DFT results

| Crystal | System | Functional | Remark | Result |
|---|---|---|---|---|
| bare W(110) surface | trichloro(cyclopentadienyl)hafnium adsorbed on a full inhibitor layer of aniline (bound by aniline → C6H6N* + ½ H2; 2.7 per nm²), 10 Pa gas pressure, 1.48 nm² cell | transition-state theory on rev-vdW-DF2//r2SCAN+rVV10 | not checked against measurements; with estimated vibrations | log10 of the equilibrium fractional coverage by the intact molecule, ignoring reactions (250 °C) -8.4 |
| amorphous HfO2 with 6.7 OH per nm² | reaction O-H* + HfCl4 → O-HfCl3* + HCl at a full inhibitor layer of butyltrihydroxysilane (bound by Si(nBu)(OH)3 + OH* → SiC4H11O3* + H2O; 4.2 per nm²), less one molecule per cell,, 1.19 nm² cell | optB88-vdW//r2SCAN+rVV10 | not checked against measurements; from a constrained structure, not a true saddle; one patch of a glass that a learned potential made; the reference layer relaxed to a lower form | transition-state energy (relative to the separated reactants) -0.31 eV; activation barrier (from the adsorbed state) 1.32 eV; shift of the transition-state energy by the inhibitor (inhibited less uninhibited surface, each at its best site) 1.18 eV |
| clean TiN(100) surface | reaction Ru(EtCp)2 → C14H17Ru* + H* (by C-H scission, on the surface's metal atoms; Ru(EtCp)2 = bis(ethylcyclopentadienyl)ruthenium) at a full inhibitor layer of diethyl disulfide (bound by Et2S2 → 2 C2H5S*; 2.8 per nm²), less one molecule per cell,, 10 Pa gas pressure, 1.78 nm² cell | transition-state theory on r2SCAN+rVV10 | not checked against measurements; with estimated vibrations | Arrhenius activation energy of the reaction from the adsorbed state (250 °C) 1.94 eV; log10 of the prefactor of the reaction from the adsorbed state in s⁻¹ (250 °C) 13.5; log10 of the rate constant of the reaction from the adsorbed state in s⁻¹ (250 °C) -5.2; log10 of the reaction probability per collision (250 °C) -16.9 |
| model SiOCH: methylated a-SiO2, 2.8 Si-CH3 nm⁻², 1.4 OH nm⁻² | reaction Ru(PhEt)(Et-chd) → Ru(PhEt)* + Et-chd (Ru(PhEt)(Et-chd) = (1-ethyl-1,4-cyclohexadiene)(ethylbenzene)ruthenium) at a full inhibitor layer of bis(dimethylamino)dimethylsilane (bound by SiMe2(NMe2)2 + H* → SiC4H12N* + C2H7N; 0.7 per nm²), 10 Pa gas pressure, 1.45 nm² cell | transition-state theory on ωB97M-V//r2SCAN+rVV10 | not checked against measurements; a spectator ligand has slipped on or left its metal; no saddle was found; one patch of a glass that a learned potential made; the products lie above the transition state; the slab may have a lower form; with estimated vibrations | log10 of the net rate per site in s⁻¹, ignoring competing reactions (150 °C) -32.3; log10 of the net rate per site in s⁻¹, ignoring competing reactions (250 °C) -25.3; log10 of the net rate per site in s⁻¹, ignoring competing reactions (350 °C) -20.6 |
| bare Cu(111) surface | bis(2,4-dimethylpentadienyl)ruthenium adsorbed, lateral cell area: 1.48 nm² | RPBE//r2SCAN+rVV10 | not checked against measurements | molecular adsorption energy (negative if bound) 0.65 eV |